{"formula": "Bi2Se2Te", "case": "sheet, two layers, parallel, Se over Te", "xc": "DFT-LDA", "electron affinity [eV]": 5.1}
{"formula": "SnS2", "case": "sheet, two layers, parallel, S over Sn", "xc": "r2SCAN meta-GGA", "electron affinity [eV]": 5.4}
{"formula": "InGaSTe", "case": "two-dimensional crystal, bilayer, 180° twist, S on top of Ga", "xc": "PBE+D3(BJ)", "remark": "doubtful", "electron affinity [eV]": 3.7}
{"formula": "BiSbSe₃", "case": "two-dimensional crystal, bilayer, 180° twist, Se on top of Bi", "xc": "HSE06 hybrid DFT", "remark": "doubtful", "electron affinity [eV]": 4.9}
{"formula": "molybdenum(IV) telluride", "case": "two-dimensional crystal, 180°-twisted bilayer with Te in the hollow position", "xc": "DFT-LDA", "electron affinity [eV]": 4.0}
{"formula": "InTe", "case": "sheet, two layers, turned 180°, Te over In", "xc": "PBE+D3(BJ)", "electron affinity [eV]": 4.1}
{"formula": "GeBiSbTe₄", "case": "two-dimensional crystal", "xc": "rev-vdW-DF2", "remark": "doubtful", "electron affinity [eV]": 5.0}
{"formula": "tungsten disulphide", "case": "two-dimensional crystal, two monolayers stacked with a 180° twist, sulfur above sulfur", "xc": "r2SCAN+rVV10", "electron affinity [eV]": 4.0}
{"formula": "platinum(IV) selenide", "case": "two-dimensional crystal", "xc": "HSE06@PBE", "electron affinity [eV]": 4.1}
{"formula": "WSeTe", "case": "two-dimensional crystal, 2L, parallel, top-layer Te over bottom-layer Se", "xc": "HSE06@PBE", "remark": "doubtful", "electron affinity [eV]": 4.1}
{"formula": "BiSbSe₂Te", "case": "two-dimensional crystal, bilayer, 180° twist, Se on top of Te", "xc": "PBE+D3(BJ)", "electron affinity [eV]": 4.7}
{"formula": "MoSeTe", "case": "sheet, two layers, parallel, Se over Te", "xc": "DFT (PBEsol)", "remark": "doubtful", "electron affinity [eV]": 3.5}
{"formula": "gallium monosulfide", "case": "two-dimensional crystal, 2L, parallel, top-layer S over bottom-layer Ga", "xc": "r2SCAN+D3(BJ)", "electron affinity [eV]": 3.9}